{"formula": "Al diffusion along the Σ3 (112)[1-10] symmetric tilt grain boundary in bcc Mo", "xc": "RPBE", "remark": "the same calculation in r2SCAN missed its lab check", "E(substitutional Al) − E(most stable Al state there) [eV]": 0.00, "energy of substitutional Al paired with an Mo-site vacancy, relative to the lowest-energy Al state there [eV]": 2.35}